{"compound": "bixbyite In2O3", "system": "Vac_In–Mo_In center, charge +1, spin 1/2, on the In site with 6 O at a mean 2.18 Å and the In site with 6 O at a mean 2.19 Å, about C1 symmetry, nucleus: In with 6 O at 2.11 to 2.27 Å, 2.22 Å from the atom with the most spin", "method": "PBEsol on HSE06 geometries", "remark": "this charge is never the stable one; the sign means little, as η is near 1", "quadrupolar coupling constant C_Q of ¹¹⁵In [MHz]": 150}
{"compound": "monoclinic HfO2", "space_group": "P21/c", "system": "F on O's site next to In on Hf's site, charge +1, spin 1/2, on the O site with 3 Hf at a mean 2.08 Å, about C1 symmetry, nucleus: In with 6 O at 2.09 to 2.31 Å and 1 F at 2.38 Å, part of the defect, 2.2 Å from the atom with the most spin", "method": "DFT-HSE06", "quadrupolar coupling constant C_Q of ¹¹⁵In [MHz]": 115, "quadrupole asymmetry parameter": 0.82, "atomic spin population (Voronoi partitioning) [electrons]": -0.004, "local s-channel spin population (PAW-sphere projection) [electrons]": -0.003, "p-projected spin magnetization within the atom's PAW sphere [electrons]": -0.005, "d contribution to the site's PAW-sphere spin magnetisation [electrons]": 0.001}
{"compound": "InGaZnO4", "space_group": "P2/m", "system": "Li on Zn's site next to Zn on Ga's site, Ga and Zn ordered in rows, charge -1, spin 1/2, about C1 symmetry, nucleus: In with 6 O at 2.14 to 2.25 Å, 3.11 Å from the atom with the most spin", "method": "DD-PBE0 on HSE06 geometries", "quadrupolar coupling constant C_Q of ¹¹⁵In [MHz]": 193, "atomic spin population (Voronoi partitioning) [electrons]": -0.002}